DFT results

Zn4SSeTe2 [Pmm2, #25], neutral antisite Se on the S sublattice, 32-atom cell by HSE06 → computed width of the largest electronic gap close to EF 1.905 eV, computed energy gap between occupied and unoccupied states 1.905 eV